First-principles data

Task: estimate the scalar-relativistic ωB97M-V result for an isolated pair of neutral Fe and Lu atoms (lowest electronic state found, head-on collision, by centre-of-mass energy) (remark: not checked against measurements).
Answer: minimum approach distance at an energy of 1000 eV 0.629 Å and minimum approach distance at an energy of 3000 eV 0.4562 Å

Q: What does scalar-relativistic r2SCAN give for an isolated system of one neutral beryllium atom and one neutral mercury atom (interaction energy as a fraction of the bare internuclear repulsion, lowest state identified) (remark: not checked against measurements)?
A: The φ(r = 1 Å) is 0.0103, the φ(r = 1.1 Å) is 0.00741, the φ(r = 1.2 Å) is 0.00539, the φ(r = 1.3 Å) is 0.00393, the φ(r = 1.4 Å) is 0.00287 and the φ(r = 1.5 Å) is 0.00209.

Q: What does r2SCAN + Landauer transport give for interstitial C solute atom at the Σ27 asymmetric grain boundary of bcc W, (1 4̄ 1)/(1̄1 4̄ 5), 35.4° (site ranked 41 of 77 by stability with a machine-learned interatomic potential (1 = most stable), 0.78 solute atoms/nm²) (remark: this method missed its lab check on pure metals' clean boundaries)?
A: The impurity-induced excess boundary resistance (resistance × area) is 0.109 fΩ m², the AR is 1.56 fΩ m², the electron reflection coefficient R (mean), (1 4̄ 1) side incidence is 57.7 %, the electron reflection coefficient R (mean), (1̄1 4̄ 5) side incidence is 56.7 % and the Landauer conductance per unit cross-sectional area is 0.3665 ×10¹⁵ S/m².

Q: What does r2SCAN on r2SCAN+rVV10 geometries give for a surface O atom (bonded to H and 2 Al, and to Al of the adsorbate; donating 2 H bonds to O; 0.2 Å above the adsorbate-free surface's top heavy atom) beside intact adsorbed AlEt3 on hydroxyl-terminated α-Al₂O₃(0001) at a bridging OH coverage of 15.3 nm⁻² (θ = 0.73 nm⁻²)?
A: The ground-state partial charge on O from Bader analysis is -1.57 e and the Bader charge on core-ionised O, counting the hole's positive charge is -1.15 e.

Q: What does HSE06 give for oxygen vacancy near the a-SiO₂/a-InGaZnO₄ interface (0.8 Å into the amorphous InGaZnO4 from interface 1, total charge 0, reaction: among the atoms of the O vacancy + H2, a step that breaks Ga-H, In-O, In-O, In-Si and O-H and forms Ga-H, In-O, In-O and Si-H) (remark: one path at one site in one model; not checked against measurements)?
A: The relative energy of the initial state (zero: separated neutral site and H₂ gas molecule) is -0.40 eV and the FS energy referenced to the separated reactants, neutral site and gas-phase H₂ is -0.60 eV.

Q: What does RPBE + dilute-defect thermodynamics with r2SCAN vibrations give for an Al-on-Cu antisite defect in CuAl intermetallic [#12] (Wyckoff multiplicity 2, site symmetry 2/m, β = 125°) (remark: not checked against measurements)?
A: The log₁₀ of the thermal-equilibrium defect concentration per lattice site at 400 °C at exact stoichiometry is -3.8, the log10 c_eq (per lattice site) at 400 °C, Al-rich by 0.2 at.% is -3.2 and the log10 c_eq (per lattice site) at 400 °C, Cu-rich by 0.2 at.% is -4.4.

Q: What does HSE06 give for a Ge dangling bond (backed by two Ge and one Si) with added H near the interface of SiO2 on relaxed Si0.25Ge0.75(001) (depth in Si₀.₂₅Ge₀.₇₅ = 0.5 Å, relative to interface 2) (remark: one site in one model; a lower structure may be missing; this method missed its lab check)?
A: The detachment energy of hydrogen as a free atom, with the charge state staying at 0 is 3.18 eV, the energy cost of removing the bound H as a free atom with the Fermi energy at the valence band edge E_v of Si₀.₂₅Ge₀.₇₅ is 3.18 eV, the H binding energy relative to the gas-phase atom (positive when bound, E_F midway between the VBM and CBM of Si₀.₂₅Ge₀.₇₅) is 3.10 eV and the energy released on binding a free H atom with the Fermi level at the bottom of the Si₀.₂₅Ge₀.₇₅ conduction band is 2.68 eV.

Q: What does ωB97M(2)//PBE0-D3(BJ) give for the gas-phase reaction W(CO)5(PF3) → W(CO)4(PF3) + CO (remark: this method missed its lab check)?
A: The bond dissociation enthalpy (BDE) at 298 K is 198.9 kJ mol⁻¹.

Q: What does r2SCAN+rVV10 give for the reaction CoCl2(NH3)2* → CoCl2(NH3)2(g) at the added Co atom (originally bonded to 3 Co) on adatom-bearing Co(0001) (periodic surface cell, 1.31 nm² in area) (remark: not checked against measurements; a state may be metastable; another spin state is close in energy)?
A: The E_des of the etch product is 3.45 eV.

Task: estimate the HSE06 ΔSCF result for an O atom (bonded to 1 H at 0.99 Å, 1 Zn at 2.04 Å and 2 In at 2.22 to 2.30 Å; bonded to the added H; 2.9 Å into the amorphous InGaZnO4 from the interface) at an O vacancy with added NH (charge +2; 1.4 Å into the amorphous InGaZnO4 from the interface) in a stack of amorphous Al2O3 on amorphous InGaZnO4 (remark: atoms' shifts narrowly missed their lab check; one small model of the interface; includes a wider rearrangement of the stack; the passivant doesn't stay bonded at the defect).
Answer: O 1s core-electron binding energy shift (ΔCEBE), zeroed at the interior average of the amorphous InGaZnO₄ film without the defect 1.51 eV

Q: What does PBEsol with a finer k-mesh on r2SCAN+rVV10 geometries give for a zero-bias MIM junction of FE Hf₀.₅Zr₀.₅O₂(001) (Pca2_1) with Mo(110) on both sides (6-cation-layer monodomain ordered-alloy film, abrupt interfaces, body-centered cubic molybdenum strained to match, cubic fluorite as the polarization reference) (remark: the same calculation in r2SCAN+rVV10 missed its lab check; the film is so thin that its interfaces distort its middle; includes any change in the interface's bonding)?
A: The ferroelectric modulation of the electron barrier height (polarisation away from minus towards the electrode) is 0.14 eV.

Task: estimate the PBE0-D3(BJ) result for the gas-phase reaction Cu(hfac)2 → Cu(hfac) + hfac (hfac: hexafluoroacetylacetonate) (remark: not checked against measurements).
Answer: Δ_rH(298 K) 319.4 kJ mol⁻¹ and entropy change of the reaction at 298 K and 1 bar 221 J/(mol K)